Ca2AgAl7 (P4mm), neutral C interstitial, 40-atom cell / BEEF-vdW / density of states N(E) averaged over approximately E$_{F}$ ± 0.4 eV: 0.316 states/eV per atom